DFT results

HSEsol run on zirconium trisulfide (ZrS3) in P2_1/m, #11 finished: calculated largest energy gap near the Fermi level = 1.890 eV, calculated electronic gap between occupied and empty levels = 1.890 eV [observed: optical gap = 2.17 eV (monoclinic, single crystal, optical transmission)]
HSE06+D3(BJ) run on SnGeSSe3 in P-1, #2 finished: calculated largest energy gap near the Fermi level = 0.494 eV, calculated electronic gap between occupied and empty levels = 0.494 eV
r²SCAN run on 2H-molybdenum diselenide in P6_3/mmc, #194 finished: calculated largest energy gap near the Fermi level = 0.967 eV, calculated electronic gap between occupied and empty levels = 0.967 eV [observed: band gap = 1.1 eV (2H, bulk, indirect)]
HSE run on CuRbC2 in P4_2/mmc, #131 finished: calculated largest energy gap near the Fermi level = 3.128 eV, calculated electronic gap between occupied and empty levels = 3.128 eV